Simulation summary

Q: What does HSE06 on r2SCAN geometries give for an O atom (bonded to 3 Ga; 3.82 Å from the defect) at interstitial H (charge +1; as a hydroxyl; nearest metals Zn at 2.2 Å, Ga at 2.3 Å, Zn at 2.4 Å, Zn at 2.6 Å and Ga at 2.6 Å) in amorphous Ga-Zn oxide (Ga:Zn = 1:1) (remark: such values missed their lab check; a learned potential made the glass)?
A: The C_Q(¹⁷O) is 6.06 MHz.

Task: estimate the HSE06 on r2SCAN geometries result for an O atom (bonded to 2 In and 1 Ga; 2.98 Å from the defect) at interstitial H (charge -1; as H on metal; nearest metals In at 1.9 Å, In at 2.3 Å, Ga at 3.0 Å, Ga at 3.1 Å and In at 3.2 Å) in indium gallium oxide (amorphous, 2 In per 1 Ga) (remark: such values missed their lab check; a learned potential made the glass; usually not the lowest form at this charge; the sign means little, as η is near 1).
Answer: C_Q(¹⁷O) 5.44 MHz

Task: estimate the LAK on r2SCAN geometries result for an O atom (bonded to 3 In; 3.79 Å from the defect) at an O vacancy (charge 0; the missing O was bonded to 3 In and 1 Ga; nearest metals Ga at 1.6 Å, In at 2.0 Å, In at 2.6 Å, In at 2.6 Å and In at 3.6 Å) in amorphous indium gallium zinc oxide with an atomic ratio of In:Ga:Zn = 3:2:1 (remark: such values missed their lab check; a learned potential made the glass).
Answer: C_Q(¹⁷O) 5.05 MHz

Q: What does r2SCAN meta-GGA give for an O atom (bonded to 2 Ga and 1 Zn; 3.19 Å from the defect) at an O vacancy (charge +2; the missing O was bonded to 1 In and 2 Ga; nearest metals Ga at 2.1 Å, Ga at 2.3 Å, In at 3.2 Å, In at 3.4 Å and Ga at 3.5 Å) in amorphous indium gallium zinc oxide with an atomic ratio of In:Ga:Zn = 1:2:1 (remark: such values missed their lab check; a learned potential made the glass; the structure isn't a minimum in HSE06; includes a lasting rearrangement of the glass)?
A: The C_Q(¹⁷O) is 6.07 MHz and the η_Q is 0.49.

Q: What does LAK on r2SCAN geometries give for an O atom (bonded to 3 Ga at 1.82 to 2.11 Å) in amorphous Ga-Zn oxide (Ga:Zn = 5:1) (defect-free, quenched sample 5) (remark: such values missed their lab check; a learned potential made the glass)?
A: The C_Q(¹⁷O) is 3.22 MHz.

Task: estimate the r2SCAN with semicore states result for an O atom (bonded to 1 In, 1 Ga and 1 Zn at 1.82 to 2.08 Å) in amorphous indium gallium zinc oxide with an atomic ratio of In:Ga:Zn = 1:3:6 (melt-quench model no. 7, without defects) (remark: such values missed their lab check; a learned potential made the glass).
Answer: C_Q(¹⁷O) 5.01 MHz

Task: estimate the LAK on r2SCAN geometries result for an O atom (bonded to 3 In and 1 Zn at 2.08 to 2.19 Å) in amorphous In-Zn oxide (In:Zn = 2:1) (defect-free, quenched sample 5) (remark: such values missed their lab check; a learned potential made the glass).
Answer: C_Q(¹⁷O) -3.25 MHz

Q: What does HSE06 on r2SCAN geometries give for an O atom (bonded to 2 Ga and 1 Zn; 3.05 Å from the defect) at an O vacancy (charge +2; the missing O was bonded to 3 Ga; nearest metals Ga at 2.3 Å, Ga at 2.3 Å, Ga at 2.9 Å, Zn at 3.0 Å and Ga at 3.0 Å) in amorphous indium gallium zinc oxide with an atomic ratio of In:Ga:Zn = 1:4:1 (remark: such values missed their lab check; a learned potential made the glass; includes a lasting rearrangement of the glass)?
A: The C_Q(¹⁷O) is 4.90 MHz.

Q: What does HSE06 on r2SCAN geometries give for an O atom (bonded to 3 Ga; 2.44 Å from the defect) at an O vacancy with one H 2.2 Å away (charge -1; as H on metal; the missing O was bonded to 3 Ga; the metals nearest to the vacant site are Ga at 1.5 Å, Ga at 1.6 Å, Ga at 2.2 Å, In at 3.2 Å and Ga at 3.4 Å) in indium gallium oxide (amorphous, 1 In per 5 Ga) (remark: such values missed their lab check; a learned potential made the glass; metals trap two of the electrons, and in HSE06 such forms are almost never as stable as charge +1)?
A: The C_Q(¹⁷O) is 6.92 MHz.

Task: estimate the LAK on r2SCAN geometries result for an O atom (bonded to 3 Ga at 1.83 to 1.91 Å) (the 5th highest in coupling of 5 such) in am-Ga₂O₃ (melt-quench model no. 5, without defects) (remark: such values missed their lab check; a learned potential made the glass).
Answer: C_Q(¹⁷O) 5.32 MHz

Q: What does r2SCAN meta-GGA give for an O atom (neighbours Ga at 1.96 Å (which has 5 O), Ga at 1.98 Å (5 O), In at 2.23 Å (5 O), In at 2.29 Å (5 O); 3.21 Å from the defect) at interstitial H (charge -1; as H on metal; nearest metals Ga at 1.8 Å, In at 2.1 Å, In at 2.4 Å, In at 3.3 Å and Ga at 3.5 Å) in indium gallium oxide (amorphous, 1 In per 2 Ga) (remark: such values missed their lab check; a learned potential made the glass; usually not the lowest form at this charge; includes a lasting rearrangement of the glass)?
A: The C_Q(¹⁷O) is -2.04 MHz and the η_Q is 0.28.

Q: What does LAK on r2SCAN geometries give for an O atom (bonded to 2 In and 2 Ga; to 1 In and 2 Ga without the defect; 3.31 Å from the defect) at interstitial H (charge +1; as a hydroxyl; nearest metals Ga at 2.6 Å, In at 2.7 Å, In at 2.7 Å, Ga at 3.0 Å and Zn at 3.4 Å) in am-InGaZnO₄ (remark: such values missed their lab check; a learned potential made the glass; includes a lasting rearrangement of the glass)?
A: The C_Q(¹⁷O) is -2.61 MHz.

Task: estimate the r2SCAN with semicore states result for an O atom (bonded to 1 In and 2 Ga at 1.83 to 2.31 Å) in indium gallium oxide (amorphous, 1 In per 1 Ga) (melt-quench model no. 8, without defects) (remark: such values missed their lab check; a learned potential made the glass).
Answer: C_Q(¹⁷O) 4.07 MHz

Q: What does HSE06 on r2SCAN geometries give for an O atom (bonded to 2 Ga and 1 Zn; 3.88 Å from the defect) at interstitial H (charge -1; as a hydroxyl; nearest metals Zn at 2.4 Å, Zn at 2.5 Å, Zn at 2.5 Å, Ga at 2.5 Å and Zn at 2.9 Å) in amorphous indium gallium zinc oxide with an atomic ratio of In:Ga:Zn = 1:1:2 (remark: such values missed their lab check; a learned potential made the glass; it may ionize in a larger cell; metals trap two of the electrons, and in HSE06 such forms are almost never as stable as charge +1)?
A: The C_Q(¹⁷O) is 5.58 MHz.

Task: estimate the r2SCAN meta-GGA result for an O atom (bonded to 2 Ga and 1 Zn; 2.53 Å from the defect) at interstitial H (charge +1; as a hydroxyl; nearest metals Ga at 2.3 Å, Ga at 2.4 Å, Ga at 2.6 Å, Zn at 2.6 Å and Zn at 3.0 Å) in amorphous Ga-Zn oxide (Ga:Zn = 2:1) (remark: such values missed their lab check; a learned potential made the glass).
Answer: C_Q(¹⁷O) 4.25 MHz and η_Q 0.75

Q: What does HSE06 on r2SCAN geometries give for an O atom (neighbours Ga at 1.84 Å (which has 4 O), Zn at 2.03 Å (4 O), Zn at 2.09 Å (4 O), Zn at 2.17 Å (3 O); 2.99 Å from the defect) at an O vacancy holding one H (charge +1; as H on metal; the missing O was bonded to 1 Ga and 2 Zn; nearest metals Zn at 1.7 Å, Zn at 1.8 Å, Ga at 2.9 Å, Zn at 3.0 Å and Zn at 3.5 Å) in gallium zinc oxide (amorphous, 1 Ga per 5 Zn) (remark: such values missed their lab check; a learned potential made the glass)?
A: The C_Q(¹⁷O) is 4.42 MHz and the η_Q is 0.65.

Q: What does r2SCAN meta-GGA give for an O atom (bonded to 3 In and 1 Ga; 3.65 Å from the defect) at interstitial H (charge -1; as a hydroxyl; nearest metals Zn at 2.4 Å, In at 2.5 Å, Zn at 2.7 Å, In at 2.8 Å and In at 3.0 Å) in amorphous In-Ga-Zn oxide (In:Ga:Zn = 4:1:1) (remark: such values missed their lab check; a learned potential made the glass; it may ionize in a larger cell; metals trap two of the electrons, and in HSE06 such forms are almost never as stable as charge +1)?
A: The C_Q(¹⁷O) is -2.96 MHz and the η_Q is 0.30.

Task: estimate the r2SCAN meta-GGA result for an O atom (bonded to 1 In and 2 Ga; 2.69 Å from the defect) at interstitial H (charge -1; as H on metal; nearest metals Ga at 1.6 Å, In at 1.9 Å, Ga at 2.9 Å, In at 3.3 Å and Ga at 3.4 Å) in amorphous indium gallium zinc oxide with an atomic ratio of In:Ga:Zn = 2:3:1 (remark: such values missed their lab check; a learned potential made the glass; usually not the lowest form at this charge; includes a lasting rearrangement of the glass).
Answer: C_Q(¹⁷O) 5.49 MHz and η_Q 0.41

Task: estimate the LAK on r2SCAN geometries result for an O atom (bonded to 2 In and 2 Zn at 1.95 to 2.21 Å) in amorphous In-Zn oxide (In:Zn = 1:1) (defect-free, quenched sample 7) (remark: such values missed their lab check; a learned potential made the glass).
Answer: C_Q(¹⁷O) 2.87 MHz

Q: What does r2SCAN meta-GGA give for an O atom (bonded to 2 In, 1 Ga and 1 Zn; to 1 In, 1 Ga and 1 Zn without the defect; 2.88 Å from the defect) at an O vacancy (charge +2; the missing O was bonded to 2 In and 2 Zn; nearest metals In at 2.0 Å, In at 2.2 Å, Zn at 2.6 Å, Zn at 2.9 Å and Zn at 3.1 Å) in amorphous indium gallium zinc oxide with an atomic ratio of In:Ga:Zn = 3:1:1 (remark: such values missed their lab check; a learned potential made the glass; includes a lasting rearrangement of the glass)?
A: The C_Q(¹⁷O) is 4.43 MHz and the η_Q is 0.27.

Task: estimate the LAK on r2SCAN geometries result for an O atom (bonded to 2 In and 1 Ga; 3.52 Å from the defect) at an O vacancy (charge +2; the missing O was bonded to 2 Ga and 1 Zn; nearest metals Ga at 1.8 Å, Zn at 1.9 Å, Ga at 2.7 Å, Ga at 2.7 Å and Ga at 3.4 Å) in amorphous indium gallium zinc oxide with an atomic ratio of In:Ga:Zn = 2:1:1 (remark: such values missed their lab check; a learned potential made the glass).
Answer: C_Q(¹⁷O) -3.81 MHz

Q: What does LAK on r2SCAN geometries give for an O atom (bonded to 2 In and 1 Zn; 2.95 Å from the defect) at interstitial H (charge -1; as H on metal; nearest metals Zn at 1.7 Å, In at 1.8 Å, Zn at 2.7 Å, Zn at 2.8 Å and Zn at 3.0 Å) in amorphous indium gallium zinc oxide with an atomic ratio of In:Ga:Zn = 2:1:3 (remark: such values missed their lab check; a learned potential made the glass; usually not the lowest form at this charge; includes a lasting rearrangement of the glass)?
A: The C_Q(¹⁷O) is 3.94 MHz.

Task: estimate the LAK on r2SCAN geometries result for an O atom (neighbours In at 2.08 Å (which has 5 O), In at 2.12 Å (5 O), In at 2.21 Å (6 O), Zn at 2.25 Å (5 O); 3.72 Å from the defect) at an O vacancy holding two H (charge 0; as two H on metals; the missing O was bonded to 3 In; nearest metals In at 1.8 Å, In at 2.3 Å, In at 2.4 Å, In at 3.1 Å and In at 3.3 Å) in indium zinc oxide (amorphous, 5 In per 1 Zn) (remark: such values missed their lab check; a learned potential made the glass).
Answer: C_Q(¹⁷O) 4.09 MHz and η_Q 0.40

Q: What does r2SCAN with semicore states give for an O atom (bonded to 5 Zn at 1.93 to 2.16 Å) in amorphous In-Zn oxide (In:Zn = 1:2) (defect-free, quenched sample 4) (remark: such values missed their lab check; a learned potential made the glass)?
A: The C_Q(¹⁷O) is 2.93 MHz.

Q: What does LAK on r2SCAN geometries give for an O atom (bonded to 1 Ga and 3 Zn; 3.86 Å from the defect) at interstitial H (charge +1; as a hydroxyl; nearest metals Zn at 2.5 Å, Ga at 2.5 Å, Zn at 2.6 Å, Zn at 2.9 Å and Zn at 3.1 Å) in gallium zinc oxide (amorphous, 1 Ga per 2 Zn) (remark: such values missed their lab check; a learned potential made the glass)?
A: The C_Q(¹⁷O) is -2.66 MHz.

Q: What does LAK on r2SCAN geometries give for an O atom (bonded to 2 In, 1 Ga and 1 Zn; to 3 In and 1 Zn without the defect; 2.38 Å from the defect) at an O vacancy holding two H (charge +2; as one H on metal and a hydroxyl; the missing O was bonded to 2 In and 1 Ga; nearest metals Ga at 1.8 Å, In at 2.3 Å, In at 2.4 Å, Zn at 3.4 Å and Zn at 3.7 Å) in amorphous indium gallium zinc oxide with an atomic ratio of In:Ga:Zn = 5:1:6 (remark: such values missed their lab check; a learned potential made the glass)?
A: The C_Q(¹⁷O) is -2.53 MHz.